Simulation summary

Within r2SCAN, YNiSi$_3$ [Cmmm] (wavelength: 200, thickness: 10) is found to have a CIELAB yellow-blue coordinate b* of 0.00, a chroma in the L*a*b* color space of 0.00, a fraction of incident solar radiation absorbed by a flat surface of 47 %, a daylight transmittance at a film thickness of 10 nm of 22 %, a width of the photon-energy range with indefinite permittivity of 0.00 eV and a reflectivity difference ΔR between polarisations at λ = 200 nm of 9 points.